Calculated properties

Formula	Symmetry	Method	Remark	Formation energy [eV/atom]
tetragonal Hf₃Zn₂In	No. 123	DFT (LDA)	doubtful: it includes the strain energy of another functional's geometry	-0.21
trigonal Mg₂Rh	No. 164	r2SCAN+rVV10	-	-0.34
tetragonal ordered Hg₀.₇₅Zn₀.₂₅Se	No. 121	r2SCAN+rVV10+SOC	-	-0.39
tetragonal AgCuIn₂S₄	No. 82	rev-vdW-DF2	doubtful: it includes the strain energy of another functional's geometry	-0.53